HSE06 gives the (N(O)–H(i)) defect complex in α-quartz silica (charge +1, spin 1/2, about C1 symmetry, nucleus: N with 1 H at 1.03 Å and 2 Si at 1.80 to 1.81 Å, part of the defect and with the most spin) an isotropic ¹⁴N hyperfine coupling a of 32.7 MHz, an axial ¹⁴N hyperfine coupling b (A∥ = a + 2b) of 42.4 MHz, a quadrupole coupling eQVzz/h of ¹⁴N of 4.07 MHz, a field-gradient asymmetry η of 0.44, a net spin on the atom (in its Voronoi cell) of 0.825 electrons and a net s spin on the atom (in its PAW sphere) of 0.023 electrons.